According to HSE, orthorhombic ClO2SbSr [Cmcm] has a calculated least direct gap of 4.33 eV. At the r²SCAN level, a (011)-oriented surface of orthorhombic Au4Sn4Tl3 [Immm] shows an adsorption energy of whole NH3 in r2SCAN of -0.39 eV.